First-principles data

Rh(PF3) adsorbed on the Rh(111) surface by optB88-vdW//rev-vdW-DF2 (remark: the same calculation in rev-vdW-DF2 missed its lab check; some starts fell apart, so it may be short-lived) -> formation energy (against Rh(s), HF(g), PH3(g) and H2(g)) -1.81 eV
atomic hydrogen adsorbed on ruthenium (0001) with oxygen preadsorbed at 5.9 atoms/nm², slab area 1.02 × 10⁻¹⁴ cm² per cell by RPBE//rev-vdW-DF2 (remark: the same calculation in rev-vdW-DF2 missed its lab check on clean surfaces) -> formation energy (against H2(g)) -0.17 eV, change in adsorption energy from the clean surface (positive if weaker) 0.30 eV
low-density amorphous InGaZnO4 (4.75 g/cm³) with one O atom replaced by F, nearest neighbors of the original O atom: Ga (1.88 Å), Zn (2.01 Å), In (2.26 Å), In (2.45 Å), EF = EC, vs. ½F2 and ½O2 by HSE06 (relaxed in HSE06) (remark: a learned potential made the glass; not checked against measurements; one site in one model) -> formation energy (charge +1) -0.61 eV, formation energy (charge -1) -0.60 eV
CH3N(CH)CH2 adsorbed on the Mo(110) surface by RPBE//rev-vdW-DF2 (remark: the same calculation in rev-vdW-DF2 missed its lab check) -> formation energy (against CH4(g), NH3(g) and H2(g)) 3.60 eV
COOH adsorbed on Al-terminated Al3Ta(110) by rev-vdW-DF2 (remark: this method missed its lab check) -> formation energy (against H2O(g), CH4(g) and H2(g)) 1.18 eV
CH2OH adspecies on the Si termination of NiSi2(111) by RPBE//rev-vdW-DF2 (remark: the same calculation in rev-vdW-DF2 missed its lab check) -> formation energy (against CH4(g), H2O(g) and H2(g)) 1.37 eV
interstitial H in amorphous In-Ga oxide (In:Ga = 1:1), mean over sites, Fermi level at the conduction band minimum, against ½H2 by HSE06 (relaxed in HSE06) (remark: a learned potential made the glass; not checked against measurements; some of its traps are shallow in r2SCAN, and may ionise in a larger cell) -> formation energy (charge -1) 0.71 eV
O-site F dopant in amorphous InGaZnO (In/Ga/Zn = 1/4/1), mean over sites, Fermi level at the conduction band minimum, against ½F2 and ½O2 by DD-PBE0 (remark: a learned potential made the glass; not checked against measurements) -> formation energy (charge +1) 0.08 eV